Calculated properties

Ga1 Hg2 Li1 Te4 (No. 82) was studied in PBEsol+D3(BJ) (remark: doubtful: it includes the strain energy of another functional's geometry), where its formation energy per atom equals -0.30 eV per atom.

Hg3 S2 Se4 Zn3 (No. 8) was studied in HSE06 hybrid DFT, where its formation energy per atom equals -0.56 eV per atom.

Within r2SCAN meta-GGA, Cd1 Cu2 Ge1 Te4 (No. 82) is found to have a formation energy per atom of -0.22 eV per atom.

Au1 Cu1 Sn1 (No. 139) was studied in DFT (PBEsol), where its formation energy per atom equals -0.13 eV per atom.

Within AM05, Li8 Zn1 (No. 139) is found to have a formation energy per atom of -0.01 eV per atom.

Within RPA@r2SCAN, Hf1 I2 Se1 (No. 160) is found to have a formation energy per atom of -0.66 eV per atom.

Within BEEF-vdW, RuPt4NiGe4 (Amm2) is found to have a formation energy per atom of -0.29 eV per atom.

Within r2SCAN meta-GGA, Co7 Rh1 (No. 139) is found to have a formation energy per atom of -0.02 eV per atom.

La1 P1 Se1 Sr1 (No. 160) was studied in MACE-MPA-0+D3(BJ) (machine-learned potential), where its formation energy per atom equals -1.80 eV per atom.

Within r2SCAN meta-GGA, Y4Zn3Ga (R-3m) is found to have a formation energy per atom of -0.49 eV per atom.

CaB2F8 (P-3m1) was studied in rev-vdW-DF2, where its formation energy per atom equals -3.26 eV per atom.

Bi1 K1 O6 Ru2 (No. 123) was studied in SevenNet-l3i5 (machine-learned potential), where its formation energy per atom equals -1.03 eV per atom.

Within r2SCAN meta-GGA, Co1 Pt1 Ru2 Si5 (No. 156) is found to have a formation energy per atom of -0.29 eV per atom.

Ag2 Br6 Ru1 (No. 148) was studied in optPBE-vdW, where its formation energy per atom equals -0.57 eV per atom.

Within DFT (PBEsol), Mo1 Rh2 Ti3 (No. 164) is found to have a formation energy per atom of -0.65 eV per atom.

Ag2 Cd1 Ga1 La4 (No. 166) was studied in r2SCAN meta-GGA, where its formation energy per atom equals -0.39 eV per atom.